DFT results

Within DD-PBE0 on HSE06 geometries, Ta on Hf's site next to Zr on Hf's site in monoclinic HfO2 (space group P21/c) (charge -1, spin 1, about C1 symmetry, nucleus: Zr with 7 O at 2.06 to 2.29 Å, part of the defect, 3.33 Å from the atom with the most spin) is found to have a site spin magnetisation (Voronoi-cell integration) of 0.066 electrons.
Within r2SCAN on HSE06 geometries, beryllium replacing carbon (Be<sub>C</sub>) in 4H-SiC (4H polytype, charge -1, spin 1/2, on the quasi-cubic site of C, about Cs symmetry, nucleus: C with 4 Si at 1.88 to 1.92 Å, 3.08 Å from the atom with the most spin, mean of 2 alike) is found to have a site spin magnetisation (Voronoi-cell integration) of 0.081 electrons.